DD-r²SCANH gives ordered Cs$_{0.75}$Rb$_{0.25}$Cl [Cmmm] a calculated E$_{gap}$ of 8.37 eV.
HSE06 gives IrSbP [P2$_{1}$/c] (+3% biaxial strain in the (001) plane, other dimensions held) a calculated E$_{gap}$ of 1.24 eV.
LDA predicts that BeZnCdTe3 [Cc] has a calculated E$_{gap}$ of 1.69 eV.
HSE06 gives B$_{5}$N$_{4}$Sb [I$\bar{4}$m2] a calculated E$_{gap}$ of 0.00 eV.
LDA gives InBiO$_{4}$ [Cmmm] a calculated E$_{gap}$ of 0.00 eV.
N12 predicts that Ba$_{2}$IrZnN [P4/mmm] (-2% uniaxial strain along [110]) has a calculated E$_{gap}$ of 0.00 eV.
DD-r²SCANH gives KHClI [Pm] (at 8 GPa) a calculated E$_{gap}$ of 5.50 eV.
evGW@r²SCAN gives CuHg$_{2}$ScSe$_{4}$ [I$\bar{4}$] a calculated E$_{gap}$ of 1.19 eV.